First-principles data

Q: What does LDA give for TiNi austenite?
A: The formation energy is -0.37 eV atom⁻¹.
In the lab, it shows a formation enthalpy of -67.7 kJ/mol, or -0.351 eV/atom (B2, 298.15 K, calorimetry).

Q: What does optB88-vdW give for MnB4 (manganese boride) (space group P21/c, monoclinic)?
A: The formation energy is -0.28 eV atom⁻¹.